Crystal; System; Method; Remark; Result
adsorbate-free monoclinic HfO2(001) surface; ordered monolayer of the phosphonic acid C11H25O3P (R-PO(OH)2 → RPO3H* + H*, R = undecyl, H* on a surface anion), surface density 2.53 molecules per nm², 2 in each cell; rev-vdW-DF2; "not checked against measurements; protons moved, so the layer isn't quite the equation's product; includes a rearrangement of the surface"; "energy change per molecule on reaction of the gas with the uncoated surface (negative if energy is released) -4.53 eV; monolayer formation energy per unit area from the uncoated surface and the gas (negative if favourable) -11.5 eV/nm²"
bare Cu(111); ordered monolayer of the carboxylic acid C12H24O2 (R-COOH → RCOO* + ½ H2, R = undecyl), 4.55 molecules per nm², 1 per cell; r2SCAN+rVV10 on rev-vdW-DF2 geometries; not checked against measurements; "energy change per molecule on reaction of the gas with the uncoated surface (negative if energy is released) -1.67 eV; bare-surface work function Φ_0 4.94 eV"
bare (101)-oriented anatase TiO2 substrate; ordered monolayer of the amine C12H27N (R-NH2 → RNH2*, R = dodecyl), surface density 5.17 molecules per nm², 2 in each cell; r2SCAN+rVV10 on rev-vdW-DF2 geometries; not checked against measurements; energy change per molecule on reaction of the gas with the uncoated surface (negative if energy is released) -2.12 eV
clean Ru(0001); ordered monolayer of the phosphonic acid C6H7O3P (R-PO(OH)2 → RPO3H* + ½ H2, R = phenyl), surface density 3.97 molecules per nm², 2 in each cell; BEEF-vdW on rev-vdW-DF2 geometries; not checked against measurements; "energy change per molecule on reaction of the gas with the uncoated surface (negative if energy is released) -1.78 eV; bare-surface work function Φ_0 5.24 eV"
clean Mo(110); ordered monolayer of the sulfonic acid C8H18O3S (R-SO3H → RSO3* + ½ H2, R = octyl), surface density 4.09 molecules per nm², 2 in each cell; optB88-vdW on rev-vdW-DF2 geometries; not checked against measurements; energy change per molecule on reaction of the gas with the uncoated surface (negative if energy is released) -3.44 eV